Computed values

Formula & Symmetry & System & Method & Remark & Result \\
\hline
Ni₂CoSi₆ & No. 71 & neutral Si antisite on the Ni site, 36-atom host supercell & DFT-PBEsol & - & mean outward shift of the defect site's first shell of neighbours 0.096 Å; largest shift of a host atom 0.108 Å \\
NaBiO2 & C2/c & (001) surface, 7.2 Å film & revPBE & - & ionization energy 3.96 eV \\
ZrHfSe₄ & No. 12 & 2D form, 2 monolayers & GLLB-SC & - & computed band gap 0.99 eV \\
magnesium monoxide (MgO) & No. 136 & neutral interstitial H atom, supercell of 32 atoms, under magnesium-rich conditions & DFT-PBE & doubtful: it includes the strain energy of another functional's geometry & formation energy 2.59 eV \\